When orthorhombic Fe3 Ni5 [Pmm2, #25] is calculated with MEAM (force field), the lowest zone-center optical phonon frequency (negative if imaginary) is 138.3 cm^-1.